crystal  case  theory  remark  change in electron barrier height, ΔΦB,n (positive = higher EWF) [eV]
substitutional Hf_Al in the a-Al2O3-based stack between Mo(110) electrodes, O excess 6.2 nm⁻²  2.3 Å from the electrode's outer plane at interface 1, at a site bonded to 5 O, 8.9×10¹³ per cm²  DFT-PBEsol  one site in one model; only its sign was checked against measurements  -0.05
Ti site occupied by La in a stack of amorphous HfO2 between two TiN(001) contacts  0.7 Å from the electrode's outer plane at interface 1, at a site bonded to 5 N + 1 O, 8.6×10¹³ per cm²  DFT-PBEsol  one site in one model; only its sign was checked against measurements  -0.05